{"compound": "Pt₃Th₃Sb₄", "space_group": "I-43d, #220", "method": "r²SCAN", "density [g/cc]": 11.98, "energy above the convex hull of competing phases [meV/atom]": -220, "cohesive energy of the solid [eV atom⁻¹]": 5.76}
{"compound": "NiCo₃Si₈", "space_group": "Pm-3m, #221", "method": "r²SCAN", "total magnetic moment per atom [μB/atom]": 0.0}